{"formula": "Ru₃₆W₅₄C₁₀ as a non-crystalline solid", "case": "melted and then quenched", "xc": "r²SCAN on PBEsol geometries", "remark": "a learned potential made the glass", "Fermi-level density of states [states/(eV atom)]": 0.66}
{"formula": "GaN", "case": "Hᵢ-Ca_{Ga} complex, charge +1, spin 1/2, about C1 symmetry, nucleus: Ca with 4 N at 2.20 to 2.28 Å, part of the defect, 2.28 Å from the atom with the most spin", "xc": "DD-PBE0 on HSE06 geometries", "eQV_zz/h for ⁴³Ca [MHz]": -3.20, "net unpaired spin inside the atomic Voronoi polyhedron [electrons]": 0.041}
{"formula": "HfB₂", "sg": "No. 191", "case": "Rh_{B}, Δμ_i ≤ 0 and vacancy E_f ≥ 0 as the only bounds on the rich limits, no limits from other compounds", "xc": "r²SCAN", "remark": "not checked against measurements; may not be converged with the cell's size", "solution energy of Rh under Hf-rich conditions, relative to bulk Rh [eV]": 2.75, "solution energy of Rh under B-rich conditions, relative to bulk Rh [eV]": 4.36}
{"formula": "ZrN", "sg": "No. 225", "case": "Brᵢ, kick-out configuration with Br on the N site, in equilibrium with 1 bar Br₂, provided no compound precipitates", "xc": "RPBE on rescaled r²SCAN geometries", "remark": "not checked against measurements; the small cell strains the interstitial, raising its energy", "log₁₀ c_eq (dissolved Br atoms per host atom, T = 100 °C)": -126.3, "log₁₀ c_eq (dissolved Br atoms per host atom, T = 400 °C)": -72.1, "log₁₀ c_eq (dissolved Br atoms per host atom, T = 800 °C)": -46.9}
{"formula": "BiSbTe₃", "sg": "No. 10", "case": "Niᵢ, ordered alloy", "xc": "HSE06", "shortest Ni–Te separation, defect charge +2 [Å]": 2.77, "shortest Ni–Te separation, defect charge +1 [Å]": 2.61, "shortest Ni–Sb separation, defect charge 0 [Å]": 2.55}
{"formula": "Ge-N cleavage by aqueous HF₂⁻ etchant on surface-oxidized Ge nitride (surface cluster model GeF₃-NHGe(OH)₃)", "case": "3 added explicit waters, c(etchant) = 1 mol/L, along the associative path", "xc": "r²SCAN-D4/SMD//B3LYP-D4", "remark": "this method missed its lab check", "relative Gibbs energy of transition state 4 with respect to the separated reactants, Ge-F bond forming and H transfer, at 25 °C [kJ/mol]": -43.2, "ΔG for forming the fourth intermediate, an adduct, from the isolated reactants at 25 °C [kJ/mol]": -105.9, "G_rel of the fifth TS (2 H transfers) at 25 °C, referenced to the free reactants [kJ/mol]": -89.3, "ΔG for forming the fifth intermediate, an adduct, from the separate reactants at 25 °C [kJ/mol]": -108.4, "Gibbs energy of the sixth transition state relative to the separated reactants (Ge-N breaks and H transfer, 25 °C) [kJ/mol]": -54.6, "G(product complex) − G(separated reactants) at 25 °C [kJ/mol]": -128.4}
{"formula": "HfO2", "sg": "Pca21", "case": "C on O's site next to La on Hf's site, in its lowest form at each charge", "xc": "r²SCAN", "remark": "not checked against measurements", "lowest eigenvalue of the elastic dipole tensor in charge state -1, with the Fermi level at the VBM (positive for lattice expansion) [eV]": 15.7, "intermediate principal value of the force dipole tensor (elastic dipole, positive for dilation of the crystal) in the -1 charge state, E_F at the valence band top [eV]": 20.9, "largest eigenvalue of the defect force-dipole tensor at charge -1, with the Fermi level at the valence band edge (positive when the defect expands the lattice) [eV]": 33.9}
{"formula": "gaseous SiPh(OMe)2", "case": "name: dimethoxo(phenyl)silicon", "xc": "binary-encounter-Bethe (BEB) theory on G0W0 levels//ωB97X-D3(BJ)", "remark": "not checked against measurements", "total cross section for ionization by electron impact at 8 eV [Å²]": 0.0726, "total cross section for ionization by electron impact at 10 eV [Å²]": 0.631, "total cross section for ionization by electron impact at 12 eV [Å²]": 1.75, "total cross section for ionization by electron impact at 15 eV [Å²]": 4.54, "total cross section for ionization by electron impact at 20 eV [Å²]": 10.2, "total cross section for ionization by electron impact at 30 eV [Å²]": 18.6}